Calculated properties

the monoclinic Rh4CoNi5(110) surface [C2/m] (10.5 Å film) was studied in r2SCAN, where its magnetization M equals 1.0 μB per atom.

Within r2SCAN, the trigonal Sr3P2(10-10) surface [P-3m1] (13.2 Å film) is found to have a calculated smallest valence-to-conduction band gap at the same k-point of 0.407 eV.